DFT results

According to r²SCAN, the neutral iron vacancy in tetragonal Fe<sub>5</sub>B<sub>2</sub>P (#140) (site 4c at 0 0 0, Fe-rich) has a formation enthalpy of 1.18 eV. According to r²SCAN, the neutral selenium vacancy in rhombohedral ordered MgSe<sub>0.5</sub>S<sub>0.5</sub> (#166) (Se-rich) has a formation enthalpy of 4.38 eV.